Calculated properties

1. ZrHfMg2O6 [Fm-3m, #225]: r2SCAN electron effective mass 0.30 electron masses